First-principles data

HSE06 ΔSCF on r2SCAN geometries predicts that an O atom (neighbours Zn at 2.04 Å (which has 4 O), In at 2.11 Å (5 O), In at 2.15 Å (6 O), In at 2.20 Å (5 O)) in a-InGaZnO4 at a low density of 4.75 g/cm³ (quenched sample no. 5, free of defects) (remark: not checked against measurements; a learned potential made the glass) has a core-level O 1s binding-energy shift (relative to its element's mean in the defect-free film) of -0.27 eV.
PBEsol ΔSCF on HSE06 geometries predicts that an O atom (bonded to 2 Si at 1.62 to 1.72 Å with an angle of 144°; 3.4 Å from the defect's centre; 1.2 Å into the amorphous SiO2 from the Si/SiO2 interface at the channel's lower face) at a Si dangling bond (backed by three Si) (charge -1; 0.2 Å into the Si from the Si/SiO2 interface at the channel's lower face) in a stack of Si(001)/nitrided SiO2/HfO2 stack (remark: atoms' shifts narrowly missed their lab check; one small model of the interface) has a core-level O 1s binding-energy shift (relative to the same atom without the defect) of -0.41 eV, an initial-state part of the O 1s shift (relative to the same atom without the defect) of -0.42 eV and a final-state (screening) part of the O 1s shift (relative to the same atom without the defect) of 0.01 eV.
r2SCAN ΔSCF on r2SCAN+rVV10 geometries gives an O atom (in H2HfO2; bonded to H and Hf; one of 2 alike) of the adsorbed product of the step O-H* + O-Hf(OH)3* → (O)2Hf(OH)2* + H2O (earlier: HfCl4 binds at O-H and loses Cl as HCl, then H2O replaces the grafted group's Cl with OH, releasing HCl (three times)) on SiO2 (amorphous, 4.1 surface OH per nm²) (adsorption density 0.69 nm⁻²) (remark: not checked against measurements; one small patch, and a learned potential made the glass; the surface is metastable, as it has a lower form; the product may have lower forms) a core-level O 1s binding-energy shift (relative to O bonded to 2 H in gaseous H2O) of -1.94 eV, an initial-state part of the O 1s shift (relative to O bonded to 2 H in gaseous H2O) of 0.46 eV and a final-state (screening) part of the O 1s shift (relative to O bonded to 2 H in gaseous H2O) of -2.40 eV.
HSE06 ΔSCF on r2SCAN geometries gives the Ni interstitial (Ni_i) in alpha-Al2O3 (space group R-3c) (charge 0, atom: O with 1 Ni at 1.84 Å and 3 Al at 1.84 to 1.91 Å, 1.8 Å from the defect) (remark: such values missed their lab check) a core-level O 1s binding-energy shift (relative to the perfect crystal) of -0.37 eV.